Relaxed structures from a DFT study of Sn on Ga's site at the threading edge (a-type) dislocation in GaN (P63mc)

They can include metastable forms and reference structures, such as a clean host or a free molecule. Learned potentials proposed many of the starting structures, and made any amorphous part.

The defect in the dipole's cell (Ga339N340Sn, net moment 1 μB), relaxed in r2SCAN:
680
Lattice="27.1075 0 -0.0001 1.6682 27.6389 -0.0003 0 0 10.3674" pbc="T T T"
Ga 19.45 0.175 0
Ga 22.811 0.189 0.004
Ga 16.07 0.316 0
Ga 26.225 0.359 0.005
Ga 2.531 0.548 0.003
Ga 12.674 0.519 0
Ga 5.927 0.699 0.002
Ga 9.287 0.691 0.001
Ga 24.463 2.944 0
Ga 0.734 3.097 0
Ga 4.153 3.297 0
Ga 7.614 3.466 0.001
Ga 27.405 8.527 -0.001
Ga 25.767 11.248 -0.001
Ga 25.629 16.929 0.002
Ga 1.516 17.171 0.002
Ga 4.555 17.343 0
Ga 7.638 17.408 -0.001
Ga 10.723 17.37 -0.001
Ga 26.993 19.862 0.005
Ga 2.942 20.054 0.004
Ga 12.336 20.102 0
Ga 6.065 20.151 0.002
Ga 9.207 20.166 0
Ga 28.241 22.709 0.014
Ga 4.382 22.844 0.002
Ga 7.626 22.907 0.001
Ga 10.864 22.887 -0.001
Ga 22.766 25.053 0.01
Ga 19.332 25.18 0.002
Ga 26.29 25.247 0.02
Ga 15.93 25.393 -0.001
Ga 2.589 25.453 0.004
Ga 5.946 25.591 0.002
Ga 9.263 25.631 0.001
Ga 12.578 25.56 -0.001
Ga 23.995 19.562 0.068
N 18.032 8.429 1.946
N 21.161 8.37 1.947
N 24.297 8.406 1.947
N 27.408 8.539 1.946
N 14.943 8.578 1.945
N 3.329 8.769 1.938
N 11.927 8.793 1.936
N 6.152 9.17 1.889
N 9.111 9.185 1.887
N 19.637 11.174 1.937
N 22.704 11.154 1.938
N 16.608 11.328 1.939
N 25.757 11.264 1.939
N 1.641 11.502 1.939
N 13.618 11.541 1.937
N 4.579 11.799 1.923
N 10.685 11.822 1.922
N 7.631 11.93 1.917
N 21.172 13.904 1.924
N 24.209 13.969 1.929
N 18.174 14.068 1.932
N 27.173 14.246 1.94
N 15.198 14.301 1.937
N 3.045 14.488 1.935
N 12.222 14.524 1.934
N 6.091 14.637 1.932
N 9.176 14.649 1.932
N 22.681 16.596 1.892
N 19.719 16.773 1.916
N 25.599 16.992 1.944
N 16.772 17.057 1.936
N 1.494 17.203 1.941
N 13.776 17.257 1.939
N 4.543 17.357 1.941
N 7.635 17.418 1.94
N 10.726 17.383 1.94
N 21.269 19.427 1.881
N 18.422 19.797 1.927
N 26.954 19.907 1.942
N 15.411 19.983 1.939
N 2.929 20.06 1.947
N 12.33 20.109 1.944
N 6.06 20.153 1.947
N 9.203 20.169 1.946
N 19.457 0.142 1.969
N 22.807 0.162 1.971
N 16.077 0.281 1.966
N 26.228 0.334 1.967
N 2.53 0.515 1.966
N 12.677 0.487 1.965
N 5.926 0.678 1.971
N 9.287 0.67 1.97
N 17.827 2.911 1.962
N 21.136 2.868 1.962
N 24.461 2.919 1.964
N 0.735 3.069 1.964
N 14.475 3.054 1.963
N 4.153 3.264 1.969
N 11.07 3.262 1.968
N 7.614 3.456 1.982
N 19.522 5.617 1.956
N 22.776 5.612 1.957
N 16.26 5.702 1.958
N 26.053 5.689 1.959
N 2.276 5.854 1.963
N 12.953 5.868 1.962
N 5.692 6.129 1.974
N 9.543 6.144 1.973
N 23.902 19.712 1.965
N 20.758 22.332 1.965
N 24.994 22.525 2.004
N 17.383 22.601 1.954
N 28.235 22.691 1.962
N 4.381 22.831 1.956
N 14.107 22.777 1.954
N 7.624 22.896 1.955
N 10.862 22.878 1.955
N 22.798 24.999 1.982
N 19.346 25.136 1.971
N 26.296 25.247 1.975
N 2.591 25.424 1.964
N 15.932 25.363 1.962
N 12.578 25.539 1.962
N 5.945 25.568 1.963
N 9.263 25.612 1.963
Ga 19.474 2 2.592
Ga 22.803 2.017 2.593
Ga 16.121 2.126 2.592
Ga 26.184 2.168 2.594
Ga 12.731 2.328 2.594
Ga 2.482 2.351 2.597
Ga 5.911 2.534 2.599
Ga 9.312 2.528 2.598
Ga 21.146 4.713 2.591
Ga 17.872 4.756 2.59
Ga 24.429 4.762 2.592
Ga 0.649 4.902 2.593
Ga 14.567 4.893 2.59
Ga 4.042 5.098 2.598
Ga 11.187 5.1 2.596
Ga 7.612 5.32 2.635
Ga 16.437 7.541 2.592
Ga 19.578 7.458 2.592
Ga 22.74 7.452 2.592
Ga 25.897 7.527 2.593
Ga 1.907 7.675 2.594
Ga 13.343 7.693 2.592
Ga 4.926 7.891 2.595
Ga 10.336 7.904 2.592
Ga 21.166 10.203 2.591
Ga 24.261 10.24 2.592
Ga 18.08 10.265 2.591
Ga 15.043 10.42 2.59
Ga 27.325 10.377 2.593
Ga 3.214 10.609 2.589
Ga 12.052 10.634 2.587
Ga 6.135 10.96 2.587
Ga 9.135 10.973 2.586
Ga 19.633 12.996 2.587
Ga 22.707 12.975 2.587
Ga 25.763 13.092 2.59
Ga 16.62 13.165 2.587
Ga 1.631 13.345 2.589
Ga 13.64 13.385 2.586
Ga 4.605 13.61 2.59
Ga 10.669 13.632 2.589
Ga 7.636 13.727 2.589
Ga 21.159 15.704 2.58
Ga 24.239 15.778 2.585
Ga 18.169 15.895 2.583
Ga 15.212 16.144 2.586
Ga 27.168 16.092 2.59
Ga 3.059 16.313 2.592
Ga 12.218 16.35 2.589
Ga 6.103 16.454 2.591
Ga 9.173 16.466 2.591
Ga 22.69 18.353 2.555
Ga 19.75 18.584 2.567
Ga 16.854 18.901 2.586
Ga 25.494 18.86 2.6
Ga 1.429 19.035 2.592
Ga 13.834 19.091 2.589
Ga 4.517 19.183 2.591
Ga 7.635 19.244 2.591
Ga 10.752 19.211 2.59
Ga 22.113 21.004 2.61
Ga 18.939 21.576 2.58
Ga 26.631 21.724 2.574
Ga 15.685 21.801 2.583
Ga 2.79 21.887 2.586
Ga 12.454 21.938 2.587
Ga 6.018 21.983 2.59
Ga 9.237 22 2.589
Ga 21.021 24.175 2.593
Ga 24.617 24.268 2.591
Ga 17.573 24.426 2.587
Ga 28.046 24.512 2.587
Ga 14.211 24.609 2.588
Ga 4.302 24.661 2.591
Ga 7.613 24.732 2.591
Ga 10.903 24.714 2.59
Ga 22.801 26.885 2.593
Ga 19.405 26.989 2.591
Ga 26.226 27.074 2.589
Ga 15.999 27.2 2.591
Ga 2.533 27.254 2.594
Ga 5.926 27.409 2.594
Ga 12.615 27.383 2.592
Ga 9.272 27.458 2.593
Ga 7.636 8.448 2.717
N 21.147 4.726 4.549
N 17.875 4.77 4.549
N 24.429 4.781 4.55
N 16.445 7.535 4.537
N 19.58 7.457 4.539
N 22.739 7.454 4.539
N 25.891 7.527 4.538
N 1.89 7.667 4.533
N 13.363 7.679 4.532
N 4.892 7.866 4.523
N 10.373 7.876 4.521
N 7.638 8.154 4.51
N 21.165 10.194 4.532
N 24.266 10.23 4.533
N 18.074 10.251 4.532
N 15.037 10.4 4.532
N 27.334 10.36 4.532
N 3.224 10.59 4.529
N 12.044 10.613 4.527
N 6.151 10.917 4.505
N 9.121 10.931 4.503
N 19.624 12.979 4.523
N 22.712 12.961 4.524
N 16.606 13.143 4.527
N 25.781 13.071 4.527
N 1.649 13.324 4.531
N 13.624 13.361 4.529
N 4.622 13.587 4.522
N 10.654 13.608 4.521
N 7.638 13.706 4.517
N 21.155 15.684 4.506
N 24.256 15.753 4.514
N 18.159 15.874 4.519
N 15.201 16.12 4.529
N 27.182 16.07 4.532
N 3.071 16.296 4.531
N 12.207 16.331 4.53
N 6.109 16.44 4.529
N 9.169 16.451 4.529
N 22.701 18.329 4.471
N 19.75 18.561 4.489
N 25.511 18.826 4.54
N 16.86 18.878 4.529
N 1.433 19.022 4.537
N 13.835 19.076 4.535
N 4.519 19.176 4.538
N 7.636 19.238 4.537
N 10.751 19.202 4.537
N 22.177 21.077 4.54
N 18.965 21.583 4.549
N 26.661 21.717 4.542
N 15.695 21.804 4.547
N 2.791 21.89 4.545
N 12.459 21.941 4.546
N 6.017 21.989 4.547
N 9.238 22.005 4.546
N 19.474 2.02 4.557
N 22.807 2.041 4.557
N 16.121 2.152 4.555
N 26.185 2.201 4.555
N 2.483 2.385 4.559
N 12.73 2.357 4.559
N 5.913 2.558 4.569
N 9.311 2.55 4.568
N 0.644 4.926 4.551
N 14.573 4.911 4.55
N 4.038 5.125 4.56
N 11.192 5.124 4.56
N 7.615 5.33 4.593
N 21.027 24.206 4.567
N 24.607 24.321 4.565
N 17.579 24.449 4.555
N 28.048 24.543 4.557
N 14.214 24.628 4.553
N 4.301 24.683 4.555
N 7.613 24.749 4.553
N 10.904 24.73 4.552
N 22.805 26.907 4.567
N 19.404 27.019 4.56
N 26.227 27.115 4.556
N 15.998 27.23 4.556
N 2.535 27.291 4.558
N 5.928 27.436 4.559
N 12.613 27.407 4.558
N 9.272 27.48 4.559
Ga 21.296 19.416 5.141
Ga 19.456 0.169 5.183
Ga 22.811 0.194 5.187
Ga 16.074 0.31 5.183
Ga 26.233 0.373 5.19
Ga 12.675 0.517 5.184
Ga 2.533 0.55 5.187
Ga 5.927 0.7 5.186
Ga 9.287 0.69 5.184
Ga 17.826 2.933 5.181
Ga 21.138 2.889 5.183
Ga 24.464 2.947 5.183
Ga 0.736 3.102 5.184
Ga 14.474 3.08 5.181
Ga 4.154 3.299 5.184
Ga 11.07 3.293 5.181
Ga 7.614 3.466 5.184
Ga 19.524 5.626 5.18
Ga 22.775 5.623 5.18
Ga 16.265 5.71 5.177
Ga 26.05 5.704 5.179
Ga 2.27 5.869 5.175
Ga 12.96 5.878 5.172
Ga 5.695 6.157 5.171
Ga 9.54 6.172 5.169
Ga 18.033 8.421 5.181
Ga 21.161 8.367 5.182
Ga 24.297 8.402 5.182
Ga 27.405 8.529 5.183
Ga 14.948 8.562 5.181
Ga 3.322 8.75 5.181
Ga 11.937 8.771 5.179
Ga 6.186 9.115 5.16
Ga 9.083 9.129 5.158
Ga 22.707 11.143 5.182
Ga 19.632 11.162 5.181
Ga 25.767 11.249 5.183
Ga 16.599 11.309 5.18
Ga 1.653 11.481 5.18
Ga 13.609 11.518 5.178
Ga 4.6 11.772 5.176
Ga 10.667 11.793 5.175
Ga 7.633 11.906 5.174
Ga 21.169 13.889 5.179
Ga 18.162 14.05 5.178
Ga 24.221 13.952 5.182
Ga 27.189 14.223 5.18
Ga 15.184 14.276 5.178
Ga 3.064 14.467 5.182
Ga 12.207 14.501 5.18
Ga 6.1 14.622 5.18
Ga 9.17 14.633 5.18
Ga 22.686 16.589 5.172
Ga 19.718 16.758 5.172
Ga 16.766 17.033 5.177
Ga 25.606 16.958 5.183
Ga 1.504 17.185 5.185
Ga 13.769 17.236 5.182
Ga 4.55 17.344 5.185
Ga 7.636 17.408 5.183
Ga 10.721 17.37 5.183
Ga 23.893 19.597 5.245
Ga 18.449 19.772 5.179
Ga 26.949 19.891 5.195
Ga 15.425 19.968 5.182
Ga 2.928 20.054 5.188
Ga 12.335 20.102 5.183
Ga 6.06 20.151 5.185
Ga 9.205 20.166 5.184
Ga 20.788 22.336 5.165
Ga 17.4 22.609 5.174
Ga 28.25 22.714 5.188
Ga 4.38 22.844 5.186
Ga 14.114 22.786 5.18
Ga 7.624 22.906 5.184
Ga 10.865 22.887 5.183
Ga 22.792 25.033 5.195
Ga 19.346 25.166 5.184
Ga 26.316 25.302 5.2
Ga 15.935 25.389 5.183
Ga 2.595 25.458 5.189
Ga 5.947 25.591 5.186
Ga 9.264 25.63 5.184
Ga 12.579 25.559 5.183
Ga 25.154 22.645 5.308
N 16.077 0.281 7.149
N 12.677 0.487 7.149
N 17.827 2.911 7.146
N 21.137 2.868 7.146
N 24.461 2.919 7.148
N 0.736 3.07 7.148
N 14.475 3.054 7.147
N 19.522 5.617 7.14
N 22.776 5.612 7.14
N 16.26 5.702 7.142
N 26.053 5.69 7.143
N 2.276 5.855 7.146
N 12.953 5.868 7.146
N 18.032 8.429 7.13
N 21.161 8.37 7.13
N 24.297 8.406 7.131
N 27.408 8.54 7.13
N 14.943 8.578 7.129
N 3.329 8.77 7.121
N 11.927 8.793 7.119
N 6.152 9.17 7.073
N 9.111 9.185 7.071
N 19.638 11.175 7.121
N 22.704 11.155 7.121
N 16.608 11.328 7.123
N 25.756 11.265 7.123
N 1.641 11.502 7.122
N 13.618 11.541 7.121
N 4.579 11.799 7.107
N 10.685 11.822 7.105
N 7.631 11.93 7.101
N 21.173 13.907 7.108
N 24.208 13.972 7.113
N 18.174 14.068 7.115
N 27.172 14.248 7.122
N 15.198 14.3 7.121
N 3.046 14.487 7.118
N 12.222 14.524 7.118
N 6.091 14.637 7.116
N 9.176 14.649 7.116
N 22.683 16.605 7.085
N 19.718 16.774 7.1
N 25.596 16.996 7.122
N 16.772 17.057 7.119
N 1.496 17.201 7.123
N 13.776 17.257 7.122
N 4.543 17.356 7.124
N 7.635 17.417 7.124
N 10.726 17.383 7.123
N 21.262 19.418 7.053
N 23.898 19.747 7.142
N 18.423 19.796 7.114
N 26.961 19.9 7.122
N 15.411 19.983 7.123
N 2.931 20.061 7.13
N 12.33 20.109 7.128
N 6.061 20.153 7.13
N 9.203 20.169 7.13
N 20.746 22.34 7.129
N 25.027 22.528 7.141
N 17.38 22.603 7.134
N 28.25 22.695 7.134
N 4.384 22.831 7.139
N 14.106 22.777 7.136
N 7.625 22.896 7.139
N 10.862 22.878 7.138
N 2.592 25.425 7.149
N 15.932 25.364 7.145
N 12.578 25.54 7.146
N 5.946 25.569 7.147
N 9.263 25.612 7.147
N 19.457 0.142 7.152
N 22.808 0.161 7.155
N 26.229 0.336 7.152
N 2.53 0.516 7.15
N 5.926 0.678 7.154
N 9.287 0.67 7.154
N 4.153 3.264 7.152
N 11.07 3.262 7.152
N 7.614 3.456 7.166
N 5.693 6.13 7.157
N 9.543 6.144 7.157
N 22.796 24.998 7.164
N 19.344 25.137 7.153
N 26.301 25.255 7.158
Ga 22.698 18.371 7.736
Ga 26.661 21.714 7.747
Ga 19.474 2 7.775
Ga 22.803 2.017 7.777
Ga 16.121 2.127 7.775
Ga 26.184 2.169 7.779
Ga 12.731 2.329 7.778
Ga 2.482 2.352 7.781
Ga 5.911 2.534 7.783
Ga 9.312 2.529 7.782
Ga 21.146 4.713 7.775
Ga 17.872 4.757 7.774
Ga 24.429 4.762 7.776
Ga 0.649 4.902 7.777
Ga 14.567 4.893 7.774
Ga 4.042 5.098 7.782
Ga 11.187 5.1 7.779
Ga 7.612 5.32 7.819
Ga 16.437 7.542 7.776
Ga 19.578 7.458 7.775
Ga 22.74 7.452 7.776
Ga 25.897 7.528 7.777
Ga 1.907 7.676 7.778
Ga 13.343 7.693 7.776
Ga 4.925 7.891 7.778
Ga 10.336 7.904 7.776
Ga 21.166 10.204 7.774
Ga 24.261 10.241 7.776
Ga 18.08 10.265 7.775
Ga 15.043 10.42 7.774
Ga 27.325 10.377 7.776
Ga 3.214 10.609 7.772
Ga 12.052 10.634 7.77
Ga 6.135 10.96 7.771
Ga 9.135 10.973 7.77
Ga 19.634 12.997 7.771
Ga 22.707 12.976 7.771
Ga 25.762 13.093 7.774
Ga 16.62 13.165 7.771
Ga 1.63 13.346 7.771
Ga 13.64 13.385 7.77
Ga 4.606 13.609 7.774
Ga 10.669 13.632 7.773
Ga 7.636 13.727 7.773
Ga 21.16 15.708 7.765
Ga 24.24 15.781 7.769
Ga 18.169 15.895 7.767
Ga 15.212 16.144 7.77
Ga 27.167 16.094 7.77
Ga 3.06 16.311 7.775
Ga 12.218 16.35 7.773
Ga 6.103 16.454 7.775
Ga 9.173 16.466 7.774
Ga 19.75 18.583 7.759
Ga 16.853 18.9 7.77
Ga 25.492 18.864 7.771
Ga 1.435 19.03 7.774
Ga 13.834 19.091 7.772
Ga 4.519 19.183 7.775
Ga 7.636 19.244 7.774
Ga 10.752 19.211 7.774
Ga 22.075 21.012 7.764
Ga 18.932 21.581 7.758
Ga 15.683 21.802 7.764
Ga 2.796 21.887 7.774
Ga 12.454 21.938 7.77
Ga 6.02 21.983 7.773
Ga 9.237 22 7.773
Ga 21.014 24.177 7.773
Ga 24.612 24.273 7.757
Ga 17.571 24.427 7.77
Ga 28.048 24.511 7.774
Ga 14.211 24.609 7.771
Ga 4.303 24.662 7.775
Ga 7.613 24.732 7.775
Ga 10.903 24.714 7.773
Ga 22.8 26.885 7.774
Ga 19.403 26.991 7.773
Ga 26.227 27.075 7.783
Ga 15.999 27.201 7.774
Ga 2.534 27.255 7.779
Ga 5.926 27.41 7.778
Ga 12.615 27.383 7.775
Ga 9.272 27.459 7.777
Ga 7.636 8.448 7.901
N 19.473 2.025 9.74
N 22.808 2.038 9.741
N 16.119 2.156 9.739
N 26.181 2.192 9.74
N 2.482 2.383 9.743
N 12.729 2.359 9.742
N 21.148 4.726 9.733
N 17.874 4.772 9.733
N 24.429 4.779 9.734
N 0.642 4.922 9.735
N 14.572 4.912 9.734
N 4.037 5.124 9.744
N 11.192 5.124 9.743
N 16.445 7.537 9.72
N 19.581 7.457 9.723
N 22.739 7.453 9.723
N 25.89 7.526 9.722
N 1.89 7.665 9.716
N 13.363 7.68 9.716
N 4.893 7.865 9.707
N 10.373 7.876 9.705
N 7.639 8.152 9.693
N 21.165 10.195 9.716
N 24.266 10.23 9.717
N 18.076 10.253 9.716
N 15.038 10.401 9.715
N 27.334 10.358 9.716
N 3.226 10.586 9.712
N 12.045 10.613 9.711
N 6.152 10.916 9.689
N 9.122 10.93 9.687
N 19.628 12.984 9.707
N 22.712 12.963 9.708
N 16.609 13.145 9.711
N 25.781 13.069 9.71
N 1.654 13.316 9.713
N 13.626 13.361 9.713
N 4.626 13.583 9.706
N 10.655 13.608 9.705
N 7.639 13.705 9.701
N 21.165 15.697 9.69
N 24.26 15.753 9.698
N 18.164 15.878 9.703
N 27.2 16.05 9.713
N 15.203 16.121 9.713
N 3.082 16.287 9.714
N 12.208 16.331 9.713
N 6.113 16.438 9.713
N 9.171 16.451 9.712
N 22.734 18.368 9.656
N 19.772 18.572 9.681
N 25.576 18.768 9.709
N 16.864 18.878 9.713
N 1.468 19.001 9.718
N 13.837 19.075 9.719
N 4.53 19.174 9.721
N 7.64 19.238 9.721
N 10.753 19.202 9.72
N 22.029 21.138 9.678
N 18.928 21.595 9.73
N 26.734 21.676 9.704
N 15.684 21.805 9.729
N 2.797 21.891 9.734
N 12.456 21.941 9.729
N 6.02 21.989 9.73
N 9.238 22.005 9.73
N 24.566 24.313 9.733
N 17.57 24.455 9.738
N 28.041 24.534 9.742
N 14.211 24.629 9.736
N 4.301 24.683 9.739
N 7.613 24.749 9.737
N 10.903 24.73 9.736
N 22.797 26.916 9.749
N 19.398 27.029 9.742
N 26.218 27.085 9.748
N 15.995 27.233 9.739
N 2.532 27.287 9.742
N 5.927 27.436 9.743
N 12.612 27.408 9.742
N 9.272 27.48 9.743
N 5.913 2.557 9.752
N 9.31 2.55 9.752
N 7.614 5.329 9.777
N 21.002 24.226 9.751
Ga 6.186 9.113 10.344
Ga 9.083 9.129 10.342
Ga 22.697 16.61 10.347
Ga 21.322 19.443 10.337
Ga 17.825 2.935 10.365
Ga 21.138 2.888 10.366
Ga 14.473 3.082 10.365
Ga 11.069 3.294 10.365
Ga 19.524 5.626 10.363
Ga 22.776 5.623 10.364
Ga 16.265 5.712 10.361
Ga 26.05 5.703 10.363
Ga 2.269 5.867 10.359
Ga 12.959 5.878 10.356
Ga 5.695 6.155 10.355
Ga 9.54 6.173 10.353
Ga 18.034 8.423 10.365
Ga 21.161 8.367 10.365
Ga 24.297 8.402 10.366
Ga 14.948 8.563 10.364
Ga 3.323 8.747 10.365
Ga 11.937 8.771 10.363
Ga 22.707 11.144 10.366
Ga 19.634 11.165 10.365
Ga 16.6 11.311 10.364
Ga 1.655 11.476 10.364
Ga 13.61 11.518 10.362
Ga 4.601 11.769 10.36
Ga 10.668 11.793 10.359
Ga 7.633 11.905 10.357
Ga 21.173 13.898 10.362
Ga 24.222 13.952 10.365
Ga 18.165 14.053 10.362
Ga 27.196 14.211 10.364
Ga 15.186 14.276 10.362
Ga 3.068 14.461 10.365
Ga 12.208 14.501 10.363
Ga 6.101 14.621 10.364
Ga 9.171 14.633 10.363
Ga 19.723 16.766 10.357
Ga 16.768 17.033 10.361
Ga 13.77 17.236 10.365
Ga 18.453 19.774 10.36
Ga 15.426 19.968 10.366
Sn 24.77 22.288 10.36
Ga 20.711 22.367 10.359
Ga 17.378 22.615 10.361
Ga 14.109 22.787 10.364
